crystal  symmetry  system  theory  remark  A_iso(²⁹Si) [MHz]  ²⁹Si anisotropic HFCC A_aniso (A∥ = A_iso + 2A_aniso) [MHz]
3C-SiC  F-43m  Ag on Si's site, 3C polytype, charge 0, spin 3/2, about Td symmetry, nucleus: Si with 4 C at 1.85 to 1.89 Å, 3.12 Å from the atom with the most spin, mean of 12 alike  HSE06  the isotropic part lacks core polarization  6.02  -0.22